Calculated properties

r2SCAN predicts that NiBiO3 in Pnma, No. 62 has a theoretical E_g (direct) of 1.14 eV.
HSE06 predicts that In2Cs3Sb3 in Cmcm, No. 63 has a theoretical E_g (direct) of 1.10 eV and a theoretical E_gap with SO coupling of 0.82 eV.